Simulation summary

1. wurtzite indium monoarsenide in P6₃mc, no. 186: PET-MAD-S 1.6 (machine-learned potential) lowest zone-center optical phonon frequency (negative if imaginary) 48.47 cm⁻¹
2. tetragonal TiAu₂ in I4/mmm, no. 139, +1.6% (001) biaxial strain: DFT-PBEsol lowest zone-center optical phonon frequency (negative if imaginary) 113.8 cm⁻¹
3. tetragonal Cd₃Zn₂S₅ in I4/mmm, no. 139: SevenNet-l3i5 (machine-learned potential) lowest zone-center optical phonon frequency (negative if imaginary) -123.0 cm⁻¹
4. tetragonal RbKBrI in P4/mmm, no. 123: PET-OMAD-S (machine-learned potential) lowest zone-center optical phonon frequency (negative if imaginary) 27.01 cm⁻¹